First-principles data

An O atom (neighbours Ga at 1.83 Å (which has 4 O), Zn at 1.88 Å (4 O), Zn at 1.92 Å (3 O); 2.6 Å from the defect) at interstitial H (charge 0; as H on metal; nearest metals Zn at 1.7 Å, Zn at 1.8 Å, Ga at 3.1 Å, Zn at 3.4 Å and Ga at 3.6 Å) in InGaZnO4 (amorphous, low density, 5.53 g/cm³) was studied in HSE06 on r2SCAN geometries (remark: a learned potential made the glass; the structure isn't a minimum in HSE06; this form is never the stable one in HSE06), where its ¹⁷O a_iso equals -23.1 MHz, its principal value of A(¹⁷O) with the smallest magnitude equals -8.6 MHz, its ¹⁷O hyperfine principal value (intermediate in magnitude) equals -8.8 MHz and its principal ¹⁷O HFCC (largest in magnitude) equals -51.8 MHz.